First-principles data

We ran r2SCAN on Mn₂CoRh [Imm2] and found that its worst-axis resistivity scaling figure of merit ρ0 × λ is 38.7 ×10⁻¹⁶ Ω m².

When Ti₅Fe₆Al [Immm] is calculated with r2SCAN, the worst-axis resistivity scaling figure of merit ρ0 × λ is 27.7 ×10⁻¹⁶ Ω m².